Simulation summary

- amorphous In-Ga-Zn oxide (In:Ga:Zn = 1:3:6), Zn atom (bonded to 4 O; 2.90 Å from the defect) at interstitial H (charge -1; as H on metal; nearest metals Zn at 1.7 Å, Ga at 1.7 Å, Zn at 2.5 Å, Zn at 2.9 Å and Zn at 3.1 Å): r2SCAN (remark: such values missed their lab check; a learned potential made the glass; usually not the lowest form at this charge) quadrupole coupling C_Q of ⁶⁷Zn 22.7 MHz, field-gradient asymmetry η 0.73
- amorphous indium gallium zinc oxide with an atomic ratio of In:Ga:Zn = 1:1:4, Zn atom (bonded to 4 O; 2.35 Å from the defect) at interstitial H (charge -1; as H on metal; nearest metals In at 1.8 Å, In at 2.1 Å, Zn at 2.2 Å, Zn at 2.4 Å and Zn at 3.2 Å): HSE06 on r2SCAN geometries (remark: such values missed their lab check; a learned potential made the glass; usually not the lowest form at this charge) quadrupole coupling C_Q of ⁶⁷Zn -19.6 MHz
- amorphous Ga-Zn oxide (Ga:Zn = 2:1), Zn atom (bonded to 5 O; 2.87 Å from the defect) at interstitial H (charge -1; as a hydroxyl; nearest metals Zn at 2.3 Å, Ga at 2.4 Å, Ga at 2.5 Å, Ga at 2.7 Å and Ga at 2.8 Å): HSE06 on r2SCAN geometries (remark: such values missed their lab check; a learned potential made the glass; metals trap two of the electrons; includes a lasting rearrangement of the glass) quadrupole coupling C_Q of ⁶⁷Zn 13.3 MHz
- amorphous Ga-Zn mixed oxide with a molar Ga-to-Zn ratio of 1:5, Zn atom (bonded to 4 O; 3.23 Å from the defect) at interstitial H (charge -1; as H on metal; nearest metals Zn at 1.6 Å, Ga at 2.6 Å, Zn at 2.7 Å, Zn at 3.0 Å and Ga at 3.0 Å): r2SCAN (remark: such values missed their lab check; a learned potential made the glass; usually not the lowest form at this charge; includes a lasting rearrangement of the glass) quadrupole coupling C_Q of ⁶⁷Zn 22.8 MHz, field-gradient asymmetry η 0.86
- a-InGaZnO₄ (cooling rate 3 K/ps), Zn atom (bonded to 4 O; 2.91 Å from the defect) (the higher in coupling of 2 such) at an O vacancy with one H 3.6 Å away (charge -1; as H on metal; the missing O was bonded to 2 In and 1 Zn; the metals nearest to the vacant site are Zn at 1.4 Å, Ga at 1.5 Å, In at 2.4 Å, Zn at 2.9 Å and Zn at 3.5 Å): r2SCAN (remark: such values missed their lab check; a learned potential made the glass; metals trap two of the electrons, and in HSE06 such forms are almost never as stable as charge +1) quadrupole coupling C_Q of ⁶⁷Zn 27.5 MHz, field-gradient asymmetry η 0.33
- amorphous indium gallium zinc oxide with an atomic ratio of In:Ga:Zn = 5:1:6, Zn atom (bonded to 5 O; 3.20 Å from the defect) at an O vacancy with one H 2.4 Å away (charge -1; as H on metal; the missing O was bonded to 1 In and 2 Zn; the metals nearest to the vacant site are Zn at 1.5 Å, Zn at 1.6 Å, In at 2.4 Å, Zn at 2.8 Å and Zn at 2.9 Å): LAK on r2SCAN geometries (remark: such values missed their lab check; a learned potential made the glass; it may ionize in a larger cell; metals trap two of the electrons, and in HSE06 such forms are almost never as stable as charge +1) quadrupole coupling C_Q of ⁶⁷Zn 14.0 MHz
- amorphous Ga-Zn mixed oxide with a molar Ga-to-Zn ratio of 5:1, Zn atom (bonded to 4 O; to 6 O without the defect; 2.69 Å from the defect) at an O vacancy (charge 0; the missing O was bonded to 3 Ga and 1 Zn; nearest metals Ga at 1.6 Å, Ga at 1.8 Å, Ga at 2.1 Å, Zn at 2.7 Å and Ga at 3.5 Å): LAK on r2SCAN geometries (remark: such values missed their lab check; a learned potential made the glass) quadrupole coupling C_Q of ⁶⁷Zn -19.0 MHz
- amorphous Ga-Zn mixed oxide with a molar Ga-to-Zn ratio of 1:2, Zn atom (bonded to 4 O; 3.54 Å from the defect) at an O vacancy with one H 2.4 Å away (charge -1; as H on metal; the missing O was bonded to 1 Ga and 3 Zn; the metals nearest to the vacant site are Zn at 1.6 Å, Ga at 1.8 Å, Zn at 2.0 Å, Zn at 2.5 Å and Zn at 3.5 Å): LAK on r2SCAN geometries (remark: such values missed their lab check; a learned potential made the glass; metals trap two of the electrons, and in HSE06 such forms are almost never as stable as charge +1) quadrupole coupling C_Q of ⁶⁷Zn -20.6 MHz
- amorphous In-Ga-Zn oxide (In:Ga:Zn = 2:3:1), Zn atom (bonded to 4 O; 3.55 Å from the defect) at an O vacancy holding one H (charge +1; as H on metal; the missing O was bonded to 1 In and 2 Ga; nearest metals Ga at 1.6 Å, In at 2.5 Å, Ga at 2.8 Å, Ga at 2.8 Å and In at 3.2 Å): LAK on r2SCAN geometries (remark: such values missed their lab check; a learned potential made the glass; includes a lasting rearrangement of the glass) quadrupole coupling C_Q of ⁶⁷Zn 36.2 MHz
- amorphous In-Zn mixed oxide with a molar In-to-Zn ratio of 1:2, Zn atom (bonded to 4 O; 3.08 Å from the defect) at an O vacancy holding two H (charge 0; as two H on metals; the missing O was bonded to 1 In and 3 Zn; nearest metals Zn at 1.8 Å, In at 1.8 Å, Zn at 2.2 Å, Zn at 2.7 Å and In at 3.2 Å): HSE06 on r2SCAN geometries (remark: such values missed their lab check; a learned potential made the glass) quadrupole coupling C_Q of ⁶⁷Zn 11.6 MHz
- amorphous In-Ga-Zn oxide (In:Ga:Zn = 2:1:2), Zn atom (bonded to 4 O at 1.95 to 2.07 Å), defect-free, quenched sample 6: r2SCAN with semicore states (remark: such values missed their lab check; a learned potential made the glass) quadrupole coupling C_Q of ⁶⁷Zn 14.1 MHz
- amorphous indium gallium zinc oxide with an atomic ratio of In:Ga:Zn = 1:3:2, Zn atom (bonded to 4 O; 3.38 Å from the defect) at interstitial H (charge +1; as a hydroxyl; nearest metals Ga at 2.3 Å, Ga at 2.4 Å, Zn at 2.5 Å, Zn at 2.9 Å and Ga at 3.1 Å): r2SCAN (remark: such values missed their lab check; a learned potential made the glass; includes a lasting rearrangement of the glass) quadrupole coupling C_Q of ⁶⁷Zn -18.1 MHz, field-gradient asymmetry η 0.76
- amorphous In-Zn mixed oxide with a molar In-to-Zn ratio of 1:3, Zn atom (bonded to 4 O; 2.44 Å from the defect) (the higher in coupling of 2 such) at an O vacancy holding two H (charge +2; as one H on metal and a hydroxyl; the missing O was bonded to 3 In and 1 Zn; nearest metals Zn at 1.7 Å, In at 2.0 Å, In at 2.6 Å, In at 3.0 Å and In at 3.6 Å): r2SCAN (remark: such values missed their lab check; a learned potential made the glass) quadrupole coupling C_Q of ⁶⁷Zn 25.1 MHz, field-gradient asymmetry η 0.51
- amorphous indium gallium zinc oxide with an atomic ratio of In:Ga:Zn = 2:1:3, Zn atom (bonded to 4 O at 1.94 to 2.17 Å), defect-free, quenched sample 7: r2SCAN with semicore states (remark: such values missed their lab check; a learned potential made the glass) quadrupole coupling C_Q of ⁶⁷Zn 32.1 MHz
- amorphous In-Zn mixed oxide with a molar In-to-Zn ratio of 1:1, Zn atom (bonded to 3 O; to 4 O without the defect; 1.60 Å from the defect) at an O vacancy with one H 3.4 Å away (charge -1; as H on metal; the missing O was bonded to 3 In and 1 Zn; the metals nearest to the vacant site are Zn at 1.6 Å, In at 1.9 Å, In at 1.9 Å, In at 2.8 Å and In at 3.4 Å): LAK on r2SCAN geometries (remark: such values missed their lab check; a learned potential made the glass; it may ionize in a larger cell; metals trap two of the electrons, and in HSE06 such forms are almost never as stable as charge +1) quadrupole coupling C_Q of ⁶⁷Zn 16.7 MHz
- amorphous Ga-Zn mixed oxide with a molar Ga-to-Zn ratio of 1:1, Zn atom (with a share of the trapped electrons; neighbours O at 1.93, 2.01 and 2.05 Å; nearest metal Ga at 2.50 Å; 2.74 Å from the defect) at interstitial H (charge -1; as a hydroxyl; nearest metals Zn at 2.4 Å, Zn at 2.4 Å, Zn at 2.6 Å, Zn at 2.7 Å and Zn at 3.2 Å): HSE06 on r2SCAN geometries (remark: such values missed their lab check; a learned potential made the glass; metals trap two of the electrons; includes a lasting rearrangement of the glass) quadrupole coupling C_Q of ⁶⁷Zn 17.0 MHz, field-gradient asymmetry η 0.65